According to DFT (r2SCAN), Tl$_3$SeO$_4$F (space group P-43m) has an O 2p orbital occupancy per atom of 4.8, a normalized first moment of the occupied O 2p projected density of states about the VBM of -2.81 eV, a F 2p orbital occupancy per atom of 5.6 and a normalized first moment of the occupied F 2p projected density of states about the VBM of -2.01 eV. At the DFT (r2SCAN) level, recoil-free γ-ray resonance absorption by antimony-121 in NaCs$_2$SbF$_6$ (space group R-3m) shows a mean IS (vs. InSb) of -12.40 mm/s.